DFT results

r2SCAN meta-GGA predicts that vacancy-mediated migration of K in Ru$_{2}$Al$_{3}$ (space group I4/mmm) (occupying the Ru lattice site, associated with a missing Ru atom) (remark: not checked against measurements; activation energies built on it missed their lab check) has a migration energy in the (001) plane of 4.35 eV, an upper bound on the barrier to 3D long-range migration, E$_{m}$ of 8.22 eV and a highest transition-state energy among the impurity hops, referenced to the ground-state impurity–vacancy complex of 4.35 eV.
r2SCAN meta-GGA gives vacancy-mediated migration of Ni in CoSi$_{2}$ (space group Fm$\bar{3}$m) (initial configuration Ni on Si site plus V(Si), ground-state pair has Ni shifted to the Co site) (remark: not checked against measurements; an upper bound; a lower path may be missing; activation energies built on it missed their lab check) a migration barrier in all three dimensions of 1.51 eV and a highest transition-state energy among the impurity hops, referenced to the ground-state impurity–vacancy complex of 1.37 eV.
RPBE on r2SCAN geometries gives vacancy-mediated migration of Ge in RhAl (space group Pm$\bar{3}$m) (occupying the Al lattice site, associated with a missing Al atom) (remark: not checked against measurements; an upper bound; activation energies built on it missed their lab check) a migration barrier in all three dimensions of 2.04 eV and a highest transition-state energy among the impurity hops, referenced to the ground-state impurity–vacancy complex of 1.49 eV.
r2SCAN meta-GGA gives vacancy-mediated migration of In in Ni$_{2}$Al$_{3}$ (space group P$\bar{3}$m1) (occupying the Al lattice site, associated with a missing Al atom) (remark: not checked against measurements; an upper bound; activation energies built on it missed their lab check) a migration energy in the (001) plane of 1.14 eV, an upper bound on the barrier to 3D long-range migration, E$_{m}$ of 1.57 eV and a highest transition-state energy among the impurity hops, referenced to the ground-state impurity–vacancy complex of 0.57 eV.